amorphous SiO2 with 4.1 OH/nm², reaction PhPO3H2 → C6H6O3P* + H* (by O-H scission, opening one of the surface's Si-O bonds; PhPO3H2 = phenylphosphonic acid), 1.45 nm² periodic slab, gas held at 10 Pa; transition-state theory on r²SCAN+rVV10 (remark: this method missed its lab check on sticking probabilities; one patch of a glass that a learned potential made; the product can fall back, so it assumes a further step that takes 1 s; the slab has a lower form; with estimated vibrations); base-10 logarithm of the per-site net rate in s⁻¹ at 150 °C, assuming no competing reactions: -4.1; base-10 logarithm of the per-site net rate in s⁻¹ at 250 °C, assuming no competing reactions: -3.9; base-10 logarithm of the per-site net rate in s⁻¹ at 350 °C, assuming no competing reactions: -5.7; base-10 logarithm of the per-site net rate in s⁻¹ at 450 °C, assuming no competing reactions: -7.2
ZnInGaO4 in #160, vanadium-on-In substitution, modeled as ordered, 1 x 10^20 defects per cm^3 of charge +2, ignoring phonon scattering by free carriers, mean over all directions; PBEsol (partly with r²SCAN force constants) + T-matrix and Boltzmann transport (remark: the same calculation in r2SCAN missed its lab check on dopants that give free carriers; the defect's scattering is probably a little low; the change in the bonds probably reaches beyond the atoms calculated; the real, disordered material conducts heat much less well); phonon thermal conductivity at room temperature with defect-induced force-constant changes but no mass difference: 16.9 W m⁻¹ K⁻¹
elementary step CHCCH* + * → CHC* + CH* on Mo(110); harmonic transition-state theory on rev-vdW-DF2 (remark: this method missed its lab check on barriers); log10 of the rate constant of the forward reaction in s⁻¹ at 200 °C: 7.9; log10 of the rate constant of the forward reaction in s⁻¹ at 300 °C: 8.9; log10 of the rate constant of the forward reaction in s⁻¹ at 400 °C: 9.5; lg(k_rev/s⁻¹) at 300 °C, site-normalised, unit coverages: 1.5
clean W(110) surface, tricarbonyl(trimethylenemethane)ruthenium adsorbed on a full inhibitor layer of butylphosphonic acid (bound by BuPO3H2 → PC4H10O3* + ½ H2; 5.4 per nm²), less one molecule per cell,, lateral cell area: 1.48 nm²; transition-state theory on optB88-vdW//r²SCAN+rVV10 (remark: not checked against measurements; the reference layer relaxed to a lower form; with estimated vibrations); log10 of the rate constant for non-dissociative desorption in s⁻¹ at 150 °C: 11.8; log10 of the rate constant for non-dissociative desorption in s⁻¹ at 250 °C: 12.9
hydroxylated monoclinic HfO2(-111), with 2.3 terminal OH and 2.3 bridging OH per nm², band of the antisymmetric Hf-O stretch of O bonded to three Hf (mixed with the skeletal bend at Hf bonded to seven O; antisymmetric Hf-O stretch of O bonded to two Hf; one mode per cell) at the reacting site after the step (O)2HfCl2* + H2O → (O)2HfCl(OH)* + HCl (earlier: HfCl4 binds at O-H and loses Cl as HCl, then the grafted group loses Cl as HCl to another O-H), 1.3 nm² cell; r²SCAN+rVV10 (remark: such values missed their lab check in r2SCAN+rVV10; the product may have lower forms); vibrational frequency in the harmonic approximation: 846 cm⁻¹; harmonic frequency ω of the deuterated analog (D for H): 839 cm⁻¹
pristine p(2×2)-reconstructed Si(100) with buckled dimers, surface Si atom (bonded to 3 Si, and to C of the adsorbate; 0.3 Å below the adsorbate-free surface's top heavy atom; one of 2 alike) beside reacted Pt(MeCp)Me3 (split into C8H13Pt (on Si) and CH3 (on Si)), surface concentration Γ = 0.85 nm⁻²; PBEsol ΔSCF on r²SCAN+rVV10 geometries (remark: its lab check passed, but had no case like this; other products may be lower); Si 2p3/2 binding energy (referenced to the vacuum level of the adsorbate-free surface, calibrated to one measured line): 104.53 eV; Si 2p3/2 binding energy shift relative to the substrate peak: 0.19 eV
sapphire (Al2O3), F-on-O substitution neighboring a C-on-Al substitution, charge +2, C1 symmetry, local vibrational mode: the 2nd highest of 3; RPBE at r²SCAN's lattice (remark: its lab check passed, but had no case like this); vibrational frequency in the harmonic approximation: 1362 cm⁻¹
loss of one H atom from adsorbed COH to the Ru(10-15) surface, leaving CO* and H*; harmonic transition-state theory on r²SCAN+rVV10//rev-vdW-DF2 (remark: the same calculation in rev-vdW-DF2 missed its lab check on barriers); log10 of the rate constant of the forward reaction in s⁻¹ at 200 °C: 9.7; log10 of the rate constant of the forward reaction in s⁻¹ at 300 °C: 10.2; log10 of the rate constant of the forward reaction in s⁻¹ at 400 °C: 10.6; lg(k_rev/s⁻¹) at 300 °C, site-normalised, unit coverages: 0.1